Computed values

With DFT-r2SCAN, we obtain for the (102) tetragonal CaCu$_2$Si$_2$ surface (space group I4/mmm, no. 139) a work function φ of 3.54 eV.
Calculations on the (112) surface of Nb4FeGa (space group P4/mcc) with DFT-r2SCAN yield a work function φ of 4.11 eV.
With DFT-r2SCAN, we obtain for the (001) surface plane of Ta2HfSc6NaC6Cl6 (space group C2/m, no. 12) a work function φ of 1.56 eV.
Calculations on the (101) orthorhombic LiSn$_2$Te$_3$ surface (space group Immm, no. 71) with r²SCAN+rVV10 yield a work function φ of 4.80 eV.
Calculations on the (10$\bar{1}$0) hexagonal NaMo$_3$Se$_3$ surface (space group P6$_3$/m, no. 176) with r²SCAN+rVV10 yield a work function φ of 3.67 eV.
With DFT-r2SCAN, we obtain for the (101) monoclinic Ca$_2$Hf$_9$P$_{12}$ surface (space group C2/m, no. 12) a work function φ of 4.02 eV.
With DFT-PBEsol, we obtain for the (312) surface of ScTiTaOs4Al (space group P4/mmm) a work function φ of 4.15 eV.
Calculations on the (010) orthorhombic BaSrGe$_3$ surface (space group Cmcm, no. 63) with DFT-r2SCAN yield a work function φ of 2.25 eV.
With DFT-r2SCAN, we obtain for the (130) surface of HfZr2P (space group P42/n) a work function φ of 3.79 eV.
With r²SCAN+D4, we obtain for the (10$\bar{1}$7) rhombohedral Sc$_2$TaS$_6$ surface (space group R$\bar{3}$, no. 148) a work function φ of 5.80 eV.
Calculations on the (013) orthorhombic TaPt$_2$ surface (space group Immm, no. 71) with DFT-r2SCAN yield a work function φ of 4.99 eV.
Calculations on the (111) tetragonal ScNiRh$_2$B surface (space group P4/mmm, no. 123) (nonmagnetic calculation) with DFT-r2SCAN yield a work function φ of 4.84 eV.
Calculations on the (111) orthorhombic La$_2$NiN surface (space group Cmcm, no. 63) (nonmagnetic calculation) with DFT-r2SCAN yield a work function φ of 2.38 eV.
With DFT-PBEsol, we obtain for the (001) tetragonal HfZr$_2$Ge surface (space group P4$_2$/n, no. 86) a work function φ of 4.16 eV.
With DFT-r2SCAN, we obtain for the (010) surface of Rh3In6Te (space group Fmm2) a work function φ of 4.09 eV.
With DFT (LDA), we obtain for the (001) tetragonal Ta$_4$SeS surface (space group P4/nmm, no. 129) a work function φ of 3.93 eV.
With DFT-PBEsol, we obtain for the (101) FeB-type YPt surface a work function φ of 2.75 eV.
Calculations on the (11$\bar{2}$0) hexagonal Sc$_3$WRe$_5$ surface (space group P6$_3$/mcm, no. 193) with DFT-r2SCAN yield a work function φ of 3.69 eV.
Calculations on the (100) L10 NiPt surface with DFT-r2SCAN yield a work function φ of 4.80 eV.
With DFT-r2SCAN, we obtain for the (221) Heusler Cu$_2$HfAl surface a work function φ of 3.86 eV.
Calculations on the (010) orthorhombic Sc$_3$CO$_2$ surface (space group Immm, no. 71) with DFT-r2SCAN yield a work function φ of 2.65 eV.
Calculations on the (10-13) surface of ZrNbC2 (space group P63/mmc) with DFT-r2SCAN yield a work function φ of 3.54 eV.
With DFT-r2SCAN, we obtain for the (11$\bar{2}$0) hexagonal YZrRe$_4$ surface (space group P6$_3$mc, no. 186) a work function φ of 4.05 eV.
With DFT-r2SCAN, we obtain for the (112) tetragonal BaZnIn$_6$ surface (space group P4/mmm, no. 123) a work function φ of 3.59 eV.